First-principles data

Calculations on Ge7S5Se2 (C2/m) with r2SCAN yield a mean distance from the Ge site to its 6 nearest neighbours of 2.736 Å.

With r2SCAN, we obtain for ordered Ge0.5Sn0.5Se0.25Te0.75 (C2/m) a mean distance from the Ge site to its 6 nearest neighbours of 3.014 Å.

With r2SCAN, we obtain for ZrHf2GeO8 (C2/m) a mean distance from the Ge site to its 6 nearest neighbours of 1.928 Å.

Calculations on MgGeZnSe3 (P3m1) (on the lattice of MgSnZnSe3) with r2SCAN yield a mean distance from the Ge site to its 6 nearest neighbours of 2.873 Å.

With HSE06, we obtain for ordered Cd2Ge0.5Si0.5O4 (P2/m) a mean distance from the Ge site to its 6 nearest neighbours of 1.926 Å.

With r2SCAN+D3(BJ), we obtain for ZrGe2S3Se3 (Cm) a mean distance from the Ge site to its 6 nearest neighbours of 2.506 Å.

With r2SCAN, we obtain for the zirconium titanium germanide Zr2Ti2Ge3 (C2/m) a mean distance from the Ge site to its 6 nearest neighbours of 2.624 Å.

With r2SCAN, we obtain for Mg2Ge3ZnS6 (P2/m) a mean distance from the Ge site to its 6 nearest neighbours of 2.636 Å.